First-principles data

InAl5As4Sb2 (P3m1) was studied in SOGGA11-X, where its calculated smallest direct gap equals 1.821 eV.
monoclinic Mg₂Nb₂O₇ (C2/m) was studied in HSE06, where its calculated smallest direct gap equals 5.109 eV.
Within HSE06, tetragonal ScCuSe₂ (P4̄2₁m) is found to have a calculated smallest direct gap of 1.621 eV, a hole mass (harmonic mean over directions) of 0.516 m_e, a shear modulus (Hill average) of 36.61 GPa, a Young's modulus (Hill average) of 93.71 GPa, an elastic constant C11 of 111.3 GPa and an elastic constant C12 of 49.42 GPa.
Within mTASK, Cd3In3P3Se2S (Cm) (at 1.5 GPa) is found to have a calculated smallest direct gap of 2.081 eV.
monoclinic ordered HfS₁.₅Se₀.₅ (C2/m) was studied in HSE06+D3(BJ), where its calculated smallest direct gap equals 1.435 eV and its hole mass (harmonic mean over directions) equals 0.328 m_e.
Within HSE06, orthorhombic ordered In₀.₅Ga₀.₅Sb (Pmc2₁) is found to have a calculated smallest direct gap of 0.413 eV. Experimentally, In0.5Ga0.5Sb (alloy, F-43m) has a band gap of 0.43 eV.
Within PBEsol, rhombohedral Na₂LaTlI₆ (R3) (at 2 gigapascals) is found to have a calculated smallest direct gap of 2.722 eV.
hexagonal CaS (P6₃/mmc) was studied in HSE06, where its calculated smallest direct gap equals 3.948 eV. In the lab, CaS (Fm-3m) shows a smallest direct gap of 5.3 eV.
Within HSE06, rhombohedral CsGaS₂ (R3̄m) (constrained to the CsScS₂ lattice) is found to have a calculated smallest direct gap of 2.311 eV.
Within MN12-SX, orthorhombic ordered Ga₀.₅Al₀.₅N (Pmmn) ((100)-plane biaxial strain: -1%) is found to have a calculated smallest direct gap of 4.264 eV.
chalcopyrite CuInSe₂ (uniaxial strain ∥ [110]: -1.6%) was studied in r²SCAN0, where its calculated smallest direct gap equals 1.569 eV. In experiments on unstrained CuInSe2 (chalcopyrite, I-42d), the band gap is 1.01 eV (300 K).
Within HSE03, MgCd3S3Se (P3m1) (at 2 GPa) is found to have a calculated smallest direct gap of 1.883 eV.